First-principles data

Within r2SCAN, CdHg2O6Se (space group P-1, #2) is found to have a mean Bader basin volume V_Bader of Hg of 22.1 Å3, a mean Bader basin volume V_Bader of Cd of 14.4 Å3, a mean Bader basin volume V_Bader of Se of 8.4 Å3 and a mean Bader basin volume V_Bader of O of 14.7 Å3.